DFT results

* CsPbI₃ (caesium lead iodide) [Cmcm, no. 63]: DFT (PBEsol) (remark: doubtful) me* 0.43 m0
* BeCdGeO4 [I-4]: HSE06 hybrid DFT me* 0.35 m0
* CaSn₂Se₃ (calcium tin selenide) [Immm, no. 71]: SCAN me* 0.17 m0
* MgIn2S4 [P63mc]: rev-vdW-DF2 me* 0.15 m0
* In₂Ga₄Te₅Se [Cm, no. 8]: DFT-LDA me* 0.15 m0
* C₁₀H₁₂O₈ [P1̄, no. 2], 1 GPa: r²SCAN+D3(BJ) (remark: doubtful) me* 5.02 m0
* Hg6TeS3Se2, sheet, +1.6% biaxial strain in its plane: SCAN me* 0.22 m0
* CaAl2S4 [I422], -1.6% uniaxial strain along [100]: r2SCAN meta-GGA (remark: doubtful) me* 0.54 m0
* POCl₃ [Pmn2₁, no. 31]: PBEsol+D3(BJ) me* 1.80 m0
* Ca2MnO3 [Immm]: r²SCAN+rVV10 (remark: doubtful) me* 1.04 m0
* C₂N₂O₆S₂ [C2/c, no. 15], 6 GPa: HSE06+D3(BJ) me* 2.79 m0
* SbIn₃S₄Te₂ [Cm, no. 8]: HSE06 hybrid DFT me* 0.79 m0